First-principles data

Within r2SCAN, (111) cleavage through a layer of substitutional Ga on Si sites in cubic silicon (Si) (No. 227) (gallium sheet concentration 1.95/nm², equivalent to 1 in every 4 primitive planar cells, neutral supercell, split at an interlayer distance of 2.36 Å) (remark: on a k-mesh that may miss the band edges) is found to have a calculated band gap (at a rigid opening of 2.2 Å) of 0.00 eV.